DFT results

RPBE on rescaled r²SCAN geometries gives titanium aluminide (P4/mmm) (indices refer to the four-atom unit cell) (remark: not checked against measurements) a bulk ballistic G/A along [100] (T = 300 K) of 0.849 ×10¹⁵ S/m².
RPBE//rev-vdW-DF2 gives cyclo[CH(O)CHCHCHCH]_ads → Cp_ads + O_ads on the (110) facet of Mo an activation energy from the adsorbed reactant of 0.28 eV.
r²SCAN+rVV10 predicts that Mn adatom on free-standing 1H-WSe₂ monolayer with a WSe_6 vacancy, one W removed with all six nearest Se (as adsorbed) has a net atomic charge of Mn from Bader analysis of 0.61 e, a Hirshfeld spin moment of Mn of 4.51 μB, a total spin magnetic moment of 1 μB and a r_min(Mn–W) of 3.06 angstrom.
scalar-relativistic CCSD(T) predicts that the N + Pb system (two neutral atoms in free space) (state: lowest found, energy reference: free atoms) (remark: not checked against measurements; lacks spin-orbit coupling, which matters here) has a V(r = 0.8 Å) of 184.0 eV, a V(r = 0.9 Å) of 114.3 eV, a V(r = 1 Å) of 71.42 eV, a V(r = 1.1 Å) of 44.14 eV, a V(r = 1.2 Å) of 26.49 eV and a V(r = 1.3 Å) of 15.08 eV.
RPBE//rev-vdW-DF2 predicts that the reaction Ta(HBr)(NH)Br2* → Ta(NH)Br2* + HBr* on N-terminated ε-TaN(10-11) has an activation energy from the adsorbed reactant of 0.53 eV.
ωB97X-D3(BJ) predicts that gaseous GeMe3(SiCl3) (name: trimethyl(trichlorosilyl)germane) has an E_ZPE of 3.186 eV.
RPBE on rescaled rev-vdW-DF2 geometries gives Cl substituting for one Al atom at a depth of 4.7 Å in Al-terminated θ-CuAl₂(001) (remark: the same calculation in rev-vdW-DF2 missed its lab check on pure metals) a Cl-for-Al substitutional energy with μ(Cl) = E(HCl, gas) − ½E(H₂, gas) and μ(Al) = E(solid Al) per atom of 2.21 eV.
r²SCAN on HSE06 geometries gives a Zn substitutional on Si in 4H-silicon carbide (4H polytype, charge +1, spin 3/2, on the hexagonal site of Si, about C3v symmetry, nucleus: C with 3 Si at 1.87 Å and 1 Zn at 2.08 Å, with the most spin, mean of 4 alike) a N↑ − N↓ in the atom's Voronoi cell of 0.379 electrons.
HSE06 on r²SCAN+rVV10 geometries predicts that vacancy-compensated Ca-doped Pca2₁ HfO₂, Ca on 3.12% of cation sites and vacancies on 1.56% of O sites ((111) film, εxx = εyy = 0%, single SQS cell (Hf₃₁CaO₆₃), lowest unconstrained switching pathway found, 32 f.u. switched) has a calculated band gap Eg (at the transition state) of 5.51 eV.
transition-state theory on optB88-vdW//r²SCAN+rVV10 predicts that the reaction [C4H11O3P]* + Ru(tmm)(CO)3 → [C4H11O3P]Ru(tmm)(CO)2* + CO (Ru(tmm)(CO)3 = tricarbonyl(trimethylenemethane)ruthenium) at a full inhibitor layer of butylphosphonic acid (bound by BuPO3H2 + OH* → PC4H10O3* + H2O; 3.4 per nm²) on a-TiO₂ slab with 4.1 surface OH per nm² (10 Pa gas pressure, 1.46 nm² cell) (remark: not checked against measurements; an unconfirmed saddle; one patch of a glass that a learned potential made; with estimated vibrations) has an Arrhenius activation energy of the surface reaction starting from the adsorbed state at 250 °C of 1.63 eV, a common logarithm of the forward reaction rate coefficient (per second, from the adsorbed state) at 250 °C of -3.0, a log10 kr (reverse reaction, kr in s⁻¹) at 250 °C of 9.8 and a decadic logarithm of the reaction probability per incident molecule at 250 °C of -12.5.
PBE0-D3(BJ) predicts that the gas-phase reaction SnH3(NMe2) → SnH2 + HNMe2 (remark: not checked against measurements) has a heat of reaction at 298 K (ΔH, negative if exothermic) of 67.1 kJ/mol and a reaction entropy at 298 K and 1 bar of 151 J/(mol K).
r²SCAN predicts that an ordinary Ge–Ge bond in the vicinity of the interface of nitrided GeO₂ with (001) germanium (1.1 Å into the Ge from interface 2, total charge 0, reaction: among the atoms of Ge-Ge + HF, a step that breaks Ge-Ge and F-H and forms Ge-H, Ge-H and Ge-F) (remark: one path at one site in one model; a more direct path may be much lower; only H's modes are counted; not checked against measurements) has a ZPE correction to the forward barrier (H) of -0.139 eV, a change in forward barrier height due to zero-point energy, deuterated of -0.098 eV, a zero-point vibrational energy correction to the reverse activation barrier, ordinary hydrogen (¹H) of -0.050 eV, a ZPVE correction to the reverse reaction barrier with D of -0.036 eV, a ZPE correction to the reaction energy (H) of -0.088 eV and a ΔE_ZPE (reaction, D) of -0.062 eV.
ωB97M-V//PBE0-D3(BJ) gives the gas-phase reaction [VMe4]2 → 2 VMe4 (remark: not checked against measurements; spin-contaminated; a ground state's spin is unsure; the dimer is a loose pair) a dissociation enthalpy at 298 K of 7.2 kJ/mol, a ΔrG (298 K, 1 bar) of -40 kJ/mol, a ΔrG (500 K, 1 bar) of -76 kJ/mol and a ΔrG (700 K, 1 bar) of -113 kJ/mol.
ωB97M-V//ωB97X-D3(BJ) predicts that the gas-phase dissociative ionization e⁻ + FeF(CO)3 → FeF(CO)2 + CO⁺ + 2 e⁻ (remark: not checked against measurements; a ground state's spin is unsure) has a thermochemical threshold at 0 K of 14.93 eV.
rev-vdW-DF2 gives Sc(CH₃)Br₂ adsorbed on the Al/Sc termination of Al₃Sc(111) a q_Bader(ads) of -0.50 e, a work-function difference between the surface with and without the adsorbate, one adsorbate per 1.16 nm² of 0.09 eV and an upper end of the adsorbate's harmonic vibrational spectrum of 2902 cm^-1.
transition-state theory on optB88-vdW//r²SCAN+rVV10 gives the reaction O-H* + Si2H6 → O-SiH2(SiH3)* + H2 on a-SiO₂ slab with 4.1 surface OH per nm² (10 Pa gas pressure, 1.45 nm² cell) (remark: r2SCAN+rVV10 missed its lab check on sticking probabilities; one patch of a glass that a learned potential made; the slab has a lower form) an Arrhenius activation energy of the surface reaction starting from the adsorbed state at 250 °C of 1.43 eV, a common logarithm of the forward reaction rate coefficient (per second, from the adsorbed state) at 250 °C of -3.1, a log10 kr (reverse reaction, kr in s⁻¹) at 250 °C of -11.5 and a decadic logarithm of the reaction probability per incident molecule at 250 °C of -12.7.
r²SCAN gives an O atom (neighbours Zn at 1.98 Å (which has 4 O), Zn at 2.00 Å (4 O), In at 2.04 Å (4 O); 3.4 Å from the defect) at interstitial H (charge -1; as H on metal; nearest metals Zn at 1.6 Å, In at 2.0 Å, Zn at 3.0 Å, Ga at 3.1 Å and Zn at 3.2 Å) in amorphous In-Ga-Zn oxide (In:Ga:Zn = 5:1:6) (remark: not checked against measurements; a learned potential made the glass; usually not the lowest form at this charge; without the cell's charged background, about 0.2 eV higher per unit of positive charge; with the core hole its sign may differ) an O 1s XPS binding energy shift (initial-state approximation) referenced to the mean of all O sites in the defect-free film of -0.19 eV and an O 1s BE shift (initial state only, same atom, defective minus pristine) of -0.66 eV.
r²SCAN predicts that F interstitial in amorphous In-Ga-O (In:Ga = 1:2) (at a site where it rests at charge -1 as a fluoride ion, with F bonded to Ga at 1.87 Å, Fermi level at the conduction band minimum, against ½F2) (remark: a learned potential made the glass; not checked against measurements; one site in one model) has an energy required to form the defect in charge state -1 of -3.24 eV.
HSE06 on r²SCAN geometries gives the intrinsic I2 fault on the (0001) plane in aluminum nitride (P6₃mc) (normal strain of −3% across the plane (negative = compressive), σ⊥ held at the resulting value and its work included, one per 48 Å in a periodic cell) (remark: not checked against measurements) a calculated band-gap shrinkage of 0.839 eV, a valence band edge shift with respect to the perfect crystal of 0.090 eV, a conduction band offset relative to the perfect crystal (positive upward) of -0.749 eV and a calculated band gap of the unfaulted crystal of 5.702 eV.
transition-state theory on PBE0-D3(BJ) gives the gas-phase reaction Se(NEt2)2 → SeH(NEt2) + EtN=CHMe (remark: not checked against measurements) a log10 of the first-order rate coefficient at the high-pressure limit, in s⁻¹, at 200 °C of -7.3, a log10 of the first-order rate coefficient at the high-pressure limit, in s⁻¹, at 300 °C of -3.7 and a log10 of the first-order rate coefficient at the high-pressure limit, in s⁻¹, at 400 °C of -1.1.
DD-PBE0 on r²SCAN geometries gives copper interstitial in amorphous AlN (EF at midgap) (remark: not checked against measurements; a learned potential made the glass) a most stable charge state of 1 e.
ωB97M-V without VV10//ωB97X-D3(BJ) gives gaseous RuOBr2 (name: dibromooxoruthenium) (remark: not checked against measurements; a ground state's spin is unsure) a mean static electronic polarisability of 12.9 Å³.
rev-vdW-DF2 predicts that the elementary step cyclo[CH(SiCl₃)CHCHCHCH]_ads → cyclo[CH(SiCl₂)CHCHCHCH]_ads + Cl_ads at the Si-terminated NiSi₂(111) surface (remark: not checked against measurements) has a ΔE_rxn (species adsorbed separately) of -0.70 eV.
CCSD(T)//ωB97X-D3(BJ) gives the gas-phase dissociative ionization e⁻ + BMe2(O2CH) → BMe2 + O2CH⁺ (rearranged) + 2 e⁻ (remark: not checked against measurements) a thermochemical threshold at 0 K of 13.24 eV.
r²SCAN ΔSCF on HSE06 geometries predicts that a Si atom (bonded to 1 F at 1.57 Å and 3 O at 1.60 to 1.62 Å; bonded to the added F; 3.7 Å into the amorphous SiO2 from the interface at the Si face (0001) of 4H-SiC) at an O dangling bond (backed by one Si) with F in place of the O (charge 0; 3.3 Å into the amorphous SiO2 from the interface at the Si face (0001) of 4H-SiC) in a stack of 4H-SiC with SiO₂ films on its polar faces (remark: atoms' shifts narrowly missed their lab check; one small model of the interface; the frozen core made Si's shifts 12% too large in test molecules; includes this model's interface dipole) has a Si 2p BE shift (reference: mean peak position inside defect-free 4H-SiC) of 2.88 eV.
HSE06 gives a Se substitutional on O in monoclinic hafnium dioxide (O site with 3 Hf ligands, mean bond length 2.08 Å, net spin moment 0 μB when the charge is +6 and 1 μB when it is +5, metastable geometry at charge +5) (remark: it has rearranged away from the named sites; one charge is never the lowest (negative U); an unsure charge correction; such barriers missed their lab check, and real ones can be far lower) a Marcus electron-capture barrier, q = +6 of 0.60 eV.
transition-state theory on r²SCAN+rVV10 predicts that tetrakis(dimethylamido)hafnium adsorbed on amorphous MoO₃, OH coverage 4.1 nm⁻² (native MoOx model) (in-plane cell area 1.46 nm²) (remark: not checked against measurements; an electron probably moves on adsorption; one patch of a glass that a learned potential made) has an activation energy for molecular desorption from the Arrhenius equation at 250 °C of 2.07 eV, a log₁₀ of the Arrhenius prefactor for desorption of the intact molecule, in s⁻¹, at 250 °C of 20.4, a base-10 logarithm of the rate constant for desorption of the intact molecule in s⁻¹ at 150 °C of -4.3, a base-10 logarithm of the rate constant for desorption of the intact molecule in s⁻¹ at 250 °C of 0.5, a base-10 logarithm of the rate constant for desorption of the intact molecule in s⁻¹ at 350 °C of 3.7 and a base-10 logarithm of the rate constant for desorption of the intact molecule in s⁻¹ at 450 °C of 5.9.
r²SCAN gives the H interstitial complexed with an O vacancy defect in ordered Hf₀.₅Zr₀.₅O₂ (Pc) (polar orthorhombic phase, Hf and Zr in alternate (001) planes, charge -1, at a 4-fold site of O, C1 symmetry, atom: the defect's H, with 1 Hf, 2 Zr and 3 O as neighbours) an Einstein wavenumber ν̃_E in the stiffest direction with the remaining atoms held fixed of 1589 cm^-1, a ν̃_E (intermediate-stiffness axis, all other atoms fixed) of 1111 cm^-1 and an Einstein-oscillator wavenumber ν̃_E for one atom vibrating along its axis of smallest force constant in an otherwise rigid lattice of 559 cm^-1.
HISS predicts that vacant O site in amorphous In–Ga–Zn oxide (In:Ga:Zn = 1:2:1) (171-atom supercell, sample 3, EF at the CBM, referenced to ½O₂) (remark: a learned potential made the glass; not checked against measurements) has a formation energy of the energetically most favourable site, charge 0 of 2.99 eV.
r²SCAN gives a Ga atom (bonded to 4 O; 3.38 Å from the defect) at interstitial H (charge -1; as a hydroxyl; nearest metals In at 2.6 Å, In at 2.7 Å, In at 3.0 Å, Zn at 3.0 Å and In at 3.2 Å) in amorphous In-Ga-Zn oxide (In:Ga:Zn = 4:2:3) (remark: not checked against measurements; a learned potential made the glass; metals trap two of the electrons, and in HSE06 such forms are almost never as stable as charge +1; without the cell's charged background, about 0.2 eV higher per unit of positive charge; with the core hole its sign may differ) a Ga 1s XPS binding energy shift (initial-state approximation) referenced to the mean of all Ga sites in the defect-free film of -0.41 eV and a Ga 1s BE shift (initial state only, same atom, defective minus pristine) of 0.12 eV.
r²SCAN+rVV10 predicts that a slab model of the monoclinic ZrO₂ (-111) surface (P21/c, free-standing, 5 cation layers) (bare slab subjected to a biaxial strain of -3%) (remark: not checked against measurements; the k-mesh can miss a band edge) has an electron affinity (EA) based on the bulk conduction band edge, averaged over the top and bottom surfaces of 3.14 eV.
r²SCAN predicts that a Bi substitutional on Sn in rutile stannic oxide (remark: this charge state isn't settled) has a distance between Bi and its nearest neighbor O in the -1 charge state of 2.22 angstrom and a displacement of Bi from the lattice site in charge state -1 of 0.00 angstrom.